| crystal | case | theory | remark | bond cleavage energy at 0 K [eV] |
|---|---|---|---|---|
| splitting of a free AlF(NH2)2 molecule into neutral Al(NH2)2 and F fragments | - | B2GP-PLYP-D3(BJ)//ωB97X-D3(BJ) | not checked against measurements | 6.84 |
| WCl(OH)(g) dissociating to WCl(g) and OH(g) | - | ωB97M-V//ωB97X-D3(BJ) | not checked against measurements; a ground state's spin is unsure | 5.29 |
| splitting of a free RuHCl3 molecule into neutral RuHCl2 and Cl fragments | - | PBE0-D3(BJ)//ωB97X-D3(BJ) | not checked against measurements; a ground state's spin is unsure | 2.42 |
| gas-phase dissociation BH3(NCMe) → BH2(NCMe) + H | NCMe: acetonitrile | CCSD(T)//ωB97X-D3(BJ) | not checked against measurements | 3.27 |
| the gas-phase dissociation ZrCl4(py) → ZrCl4 + pyridine | py: pyridine | PBE0-D3(BJ)//ωB97X-D3(BJ) | not checked against measurements | 0.96 |
| the gas-phase dissociation SnF3 → SnF2 + F | - | B2GP-PLYP-D3(BJ)//ωB97X-D3(BJ) | not checked against measurements | 2.48 |
| splitting of a free AsHCl2 molecule into neutral AsCl2 and H fragments | - | r²SCAN-D4//ωB97X-D3(BJ) | not checked against measurements | 2.66 |
| vapor-phase CHF=CH splitting into neutral C2HF and H fragments | parent molecule: 2-fluorovinyl radical | CCSD(T)//ωB97X-D3(BJ) | not checked against measurements | 2.03 |
| gas-phase dissociation Si(OH)2(OEt) → Si(OH)(OEt) + OH | - | B2GP-PLYP-D3(BJ)//ωB97X-D3(BJ) | not checked against measurements | 3.39 |
| the gas-phase dissociation ZnH(SiMe3) → ZnH + SiMe3 | - | r²SCAN-D4//ωB97X-D3(BJ) | not checked against measurements | 2.68 |
| the gas-phase dissociation GaH3(PH3) → GaH3 + PH3 | - | CCSD(T)//ωB97X-D3(BJ) | not checked against measurements | 0.46 |
| gas-phase dissociation Ru(CO)3(py) → Ru(CO)2(py) + CO | py: pyridine | PBE0-D3(BJ)//ωB97X-D3(BJ) | not checked against measurements | 1.82 |
| gas-phase dissociation ZnEt2(OMe2) → ZnEt(OMe2) + C2H5 | - | ωB97M-V//ωB97X-D3(BJ) | not checked against measurements | 2.93 |
| gas-phase dissociation SiF3(NEtMe) → SiF3 + NEtMe | - | B2GP-PLYP-D3(BJ)//ωB97X-D3(BJ) | not checked against measurements | 4.49 |
| gas-phase dissociation Ta(SiMe3)Cl4 → TaCl4 + SiMe3 | - | ωB97M-V//ωB97X-D3(BJ) | not checked against measurements | 2.10 |
| the gas-phase dissociation ScFCl2 → ScFCl + Cl | - | r²SCAN-D4//ωB97X-D3(BJ) | not checked against measurements | 5.26 |
| splitting of a free ScH3 molecule into neutral ScH2 and H fragments | - | r²SCAN-D4//ωB97X-D3(BJ) | not checked against measurements | 2.91 |
| gas-phase dissociation TiCp2Me → TiCpMe + Cp | - | PBE0-D3(BJ)//ωB97X-D3(BJ) | not checked against measurements | 3.88 |
| splitting of a free FeCl2(CO)3 molecule into neutral FeCl(CO)3 and Cl fragments | - | B2GP-PLYP-D3(BJ)//ωB97X-D3(BJ) | not checked against measurements; a ground state's spin is unsure | 2.13 |
| HfH3(SH)(g) dissociating to HfH3(g) and SH(g) | - | r²SCAN-D4//ωB97X-D3(BJ) | not checked against measurements | 4.29 |
| gas-phase dissociation InCl(NMe2)2 → In(NMe2)2 + Cl | - | r²SCAN-D4//ωB97X-D3(BJ) | not checked against measurements | 3.82 |
| the gas-phase dissociation Ni(PH3) → Ni + PH3 | - | r²SCAN-D4//ωB97X-D3(BJ) | not checked against measurements; the double hybrid and the other functionals disagree; an electronic state is unsure | 1.19 |
| splitting of a free NbOCl molecule into neutral NbCl and O fragments | - | ωB97M-V//ωB97X-D3(BJ) | not checked against measurements | 7.41 |
| the gas-phase dissociation Ru(allyl)I → Ru(allyl) + I | - | r²SCAN-D4//ωB97X-D3(BJ) | not checked against measurements | 3.20 |
| splitting of a free AlFBr molecule into neutral AlF and Br fragments | - | r²SCAN-D4//ωB97X-D3(BJ) | not checked against measurements | 2.59 |
| the gas-phase dissociation GaH3(CO) → GaH3 + CO | - | r²SCAN-D4//ωB97X-D3(BJ) | not checked against measurements | 0.41 |
| the gas-phase dissociation CHCl=CHCl → CHCl + CHCl | parent molecule: (Z)-1,2-dichloroethylene | CCSD(T)//ωB97X-D3(BJ) | not checked against measurements; a ground state's spin is unsure; spin-contaminated | 6.58 |
| gas-phase dissociation SbCl2(SMe) → SbCl2 + SMe | - | PBE0-D3(BJ)//ωB97X-D3(BJ) | not checked against measurements | 2.52 |
| the gas-phase dissociation TaFCl2 → TaCl2 + F | - | B2GP-PLYP-D3(BJ)//ωB97X-D3(BJ) | not checked against measurements; a ground state's spin is unsure | 6.43 |
| splitting of a free CHClI2 molecule into neutral CHClI and I fragments | - | CCSD(T)//ωB97X-D3(BJ) | not checked against measurements | 1.86 |
| splitting of a free MnBr(CO)3 molecule into neutral Mn(CO)3 and Br fragments | - | B2GP-PLYP-D3(BJ)//ωB97X-D3(BJ) | not checked against measurements; spin-contaminated | 4.39 |
| GeH2(AsH3)(g) dissociating to GeH2(g) and AsH3(g) | - | B2GP-PLYP-D3(BJ)//ωB97X-D3(BJ) | not checked against measurements | 0.74 |